Calculated properties

formula & symmetry & system & functional & result \\
\hline
TaK3SeTe3 & Cmc21, #36 & Cm order with 39% unlike pairs & SevenNet-0 (machine-learned potential) & highest zone-centre vibration of the computed cell 248.1 cm⁻¹; energy relative to the R3m order 0.478 meV/atom \\
CdPdSr2 & P4/mmm, #123 & - & PET-MAD-S 1.6 (machine-learned potential) & volume 29 Å³/atom \\
Cs3SbO4 & Imm2 & - & r²SCAN & energy of formation -1.7 eV/atom \\
MoNbTe4 & Amm2, #38 & -0.8% uniaxial strain along [100] & vdW-DF-C09 & density of states within about 0.2 eV of the Fermi level 0.621 states/eV per atom \\